SnSi5C6 (P-4m2), neutral C vacancy (site 2 of 3), 48-atom cell, from the pure elements by LDA (remark: doubtful: it includes the strain energy of another functional's geometry) -> defect formation energy 3.9 eV